Ca2ZnN2(001)/Cu2ZnSnS4(001) by r2SCAN+rVV10 -> work of separation 1.37 J/m², shortest distance across 1.96 Å, interface dipole -2.61 eV